Ni2VSi3 (P-4m2, tetragonal)
functional: PBEsol
V/N: 13.1 Å³/atom

GaSc2N3 (I4/mmm, tetragonal), +1% (001) biaxial strain
functional: HSE06
V/N: 10.9 Å³/atom